DFT results

Calculations on NdIrPt2Be2 in No. 65 with r²SCAN+rVV10, from the Fermi surface yield an average plasma frequency of 5.49 eV.
Calculations on BaHgO2 in No. 166 with HSE06, of the electrons alone, at long wavelengths yield a birefringence Δn of 0.254 and a n of 1.789.
With r²SCAN+rVV10, we obtain for Nb5Sb2Te2 in No. 12 a cell volume per atom of 21.6 Å³ per atom.
With DFT-r2SCAN, we obtain for Mg3Ti5C2O4 in R3m (remark: the magnetic order is undecided) a largest atomic magnetic moment of 0.20 μ_B, a μ0M of 0.04 T, an unsigned degree of spin polarisation at EF of 0.0 % and a magnetic energy difference ΔE = E_other − EFM (lowest-energy other order) of 0.0 meV per magnetic atom.